{"compound": "ruthenium silicide (Ru3Si)", "space_group": "P4/mmm, No. 123", "method": "r2SCAN", "elastic constant C11 [GPa]": 545, "elastic constant C12 [GPa]": 144, "elastic constant C13 [GPa]": 220, "elastic constant C33 [GPa]": 480, "elastic constant C44 [GPa]": 217, "elastic constant C66 [GPa]": 173}
{"compound": "huntite-type YCr3(BO3)4", "method": "r2SCAN+U", "m_e* (∥ ab) [m₀]": 3.9, "electron m* (∥ c) [m₀]": 5.2}
{"compound": "Al2SnO(BO3)2", "space_group": "R32, No. 155", "method": "r2SCAN", "theoretical E_g [eV]": 4.26}
{"compound": "L21 Ni2MnSn", "method": "r2SCAN", "Sn 5p orbital occupancy per atom": 3.3, "Sn 5p-band center vs. E_F (occupied states) [eV]": -4.33}
{"compound": "Ca3Pd7Zn2", "space_group": "R-3m", "method": "r2SCAN", "interband ε_2 at 0.5 eV": 75, "interband ε_2 at 0.75 eV": 38, "interband ε_2 at 1 eV": 34, "interband ε_2 at 1.25 eV": 33, "interband ε_2 at 1.5 eV": 28, "interband ε_2 at 2 eV": 17}
{"compound": "MnPd2Cu intermetallic", "space_group": "Fm-3m, No. 225", "method": "r2SCAN", "plasma frequency [eV]": 5.54, "Fermi velocity v_F (rms) [×10⁵ m/s]": 9.04, "ρ_0λ product [×10⁻¹⁶ Ω m²]": 14.9, "spin polarization of the current [%]": 32}
{"compound": "sodium oxide (NaO2)", "space_group": "Pbca, No. 61", "method": "HSE06", "theoretical E_g [eV]": 2.11}
{"compound": "NiIr2Pd", "space_group": "R-3m", "method": "r2SCAN", "N(E_F) including spin-orbit coupling [per eV per atom]": 1.01}